Calculated properties

Task: estimate the r2SCAN with a full core hole result for an O atom (neighbours Ga at 1.86 Å (which has 4 O), Zn at 2.00 Å (4 O), In at 2.19 Å (5 O), In at 2.57 Å (4 O); 2.23 Å from the defect) at an O vacancy (charge 0; the missing O was bonded to 2 In and 1 Ga; nearest metals In at 1.5 Å, In at 2.0 Å, Ga at 2.1 Å, Ga at 3.2 Å and Zn at 3.4 Å) in a-In–Ga–Zn–O with cation ratio In:Ga:Zn = 2:1:2 (1 eV broadening, energy scale calibrated to ZnO's measured peak) (remark: not checked against measurements; a learned potential made the glass).
Answer: peak cross-section of the O K-edge absorption (1st of 4 peaks) 1.19 Mb, peak cross-section of the O K-edge absorption (2nd of 4 peaks) 0.81 Mb, peak cross-section of the O K-edge absorption (3rd of 4 peaks) 0.63 Mb and peak cross-section of the O K-edge absorption (4th of 4 peaks) 0.39 Mb

Task: estimate the LDA on r2SCAN+rVV10 geometries result for (001)-oriented polar orthorhombic Hf$_{0.5}$Zr$_{0.5}$O$_2$ (space group Pca2_1) between short-circuited titanium-terminated TiN(111) electrodes (8 cation planes thick, ordered alloy, rock-salt TiN strained to fit the film, abrupt single-domain model, polarization counted from cubic fluorite, with 1/6 O removed for each outermost cation at its top interface, polarized toward the top interface) (remark: not checked against measurements; a band edge is near the Fermi level in r2SCAN+rVV10, so carriers may spill into the film; electrons in the film probably pin an interface's barrier; the reference film became distorted at an interface).
Answer: shift of the top interface's electron barrier from the stoichiometric interface's -0.02 eV

Task: estimate the r2SCAN result for a LiNbO$_3$(10$\bar{1}$1) slab (R3c, rhombohedral) (LiNbO3-type structure, 16.9 Å slab, relaxed in the 1×1 cell, a corrugated cut whose sides interlock by 0.60 Å, with O outermost on both sides, on one of the slab's two faces, for the outermost O atom) (remark: may depend on the slab's thickness; the slab may have begun to change phase, so it may depend on the thickness).
Answer: shortest O-Nb distance (the lower of its 2 distinct values) 1.71 Å and shortest O-Nb distance (the higher of its 2 distinct values) 1.788 Å

Task: estimate the r2SCAN+rVV10 on rev-vdW-DF2 geometries result for an ordered monolayer of the alkyne C8H6 (R-C≡CH → RCC* + ½ H2, R = phenyl) on bare Au(111) substrate (4.58 molecules per nm², 2 per cell) (remark: not checked against measurements; without the herringbone reconstruction).
Answer: reaction energy per molecule (from the uncoated surface and the gas, negative if favourable) -0.34 eV and work function of the uncoated surface 5.29 eV

Q: What does LAK ΔSCF on r2SCAN geometries give for an O atom (bonded to 1 Si at 1.58 Å and 1 Al at 1.74 Å with an angle of 142°; bonded to the added Al; 3.6 Å into the amorphous SiO2 from the electrode's outer plane) at Al on Si's site (3.0 Å into the amorphous SiO2 from the electrode's outer plane) in a stack of sandwich of non-crystalline SiO$_2$ between tungsten (110) slabs enriched in oxygen by 1.8 atoms per nm² (remark: atoms' shifts narrowly missed their lab check; one small model of the interface; the stack has a lower, rebuilt form; includes a wider rearrangement of the stack; the oxide's binding energies are probably too high)?
A: The core-level O 1s binding energy (from the Fermi level, calibrated to one measured line) is 531.57 eV.

Q: What does rev-vdW-DF2 give for SiCl$_3$F on ZrSi$_2$(021) (axes c < a < b), Si termination (remark: this method missed its lab check on binding energies)?
A: The harmonic free energy of adsorption at 10 Pa (200 °C) is 0.86 eV, the harmonic free energy of adsorption at 10 Pa (300 °C) is 1.09 eV and the harmonic free energy of adsorption at 10 Pa (400 °C) is 1.33 eV.

Q: What does optB86b-vdW on r2SCAN geometries give for K migration by the vacancy mechanism in RhAl (Pm-3m) (on Al's site, paired with a vacancy of Al) (remark: not checked against measurements; an upper bound; activation energies built on it missed their lab check)?
A: The migration barrier (in all three dimensions) is 1.79 eV and the top of the highest hop in which the guest moves (above the lowest guest-vacancy pair) is 0.59 eV.

Task: estimate the PBEsol on r2SCAN geometries result for $\mathrm{Ca_{Nb}}$ in Nb (Im$\bar{3}$m, cubic) (remark: not checked against measurements).
Answer: solution energy (against bulk Ca) 2.61 eV

Task: estimate the optB86b-vdW on r2SCAN geometries result for $\mathrm{Ga_{P}}$ in MoP (P$\bar{6}$m2, hexagonal) (rich limits set by the pure elements or spontaneous vacancies, ignoring other compounds) (remark: not checked against measurements).
Answer: solution energy (Mo-rich, Ga from bulk Ga) 0.14 eV and solution energy (P-rich, Ga from bulk Ga) 1.51 eV

Task: estimate the RPBE//r2SCAN+rVV10 result for the reaction Mg-O-H* + ZnEt2 → Mg-O-ZnEt* + C2H6 (next cycle's ligand exchange; following O-H* + MgCp2 → O-Mg(C5H5)* + CpH and then O-Mg(C5H5)* + H2O → O-Mg(OH)* + CpH; the grafted Mg is bonded to two O and one OH of the surface) on α-cristobalite SiO2(101) with 4.9 single silanols per nm² (1.63 nm² cell) (remark: r2SCAN+rVV10 missed its lab check on barriers; other bonds change too; the starting surface has a lower form).
Answer: activation barrier (from the adsorbed state) 0.27 eV, transition-state energy (relative to the separated reactants) 0.30 eV, reverse barrier (from the adsorbed products) 1.50 eV and overall barrier (largest rise from any state to a later one, desorption included) 0.30 eV

Q: What does HSE06 give for a $\mathrm{B_{Si}}$-$\mathrm{C_{Si}}$ pair in β-Si$_3$N$_4$ (net spin 1 μB at charge 0 and 0 μB at charge -1, in a metastable form at charge 0) (remark: the pair isn't bound at some charges; from an extrapolated curve; such barriers missed their lab check, and real ones can be far lower)?
A: The classical capture barrier from the configuration-coordinate curves (hole capture at charge -1) is 0.01 eV and the Marcus capture barrier (hole capture at charge -1) is 0.00 eV.

Q: What does binary-encounter-Bethe (BEB) theory on Hartree-Fock orbitals with an ωB97M-V threshold give for gaseous SnMe2(NH2) (name: amidodimethyltin) (remark: this method missed its lab check)?
A: The peak total electron-impact ionization cross section is 12.8 Å².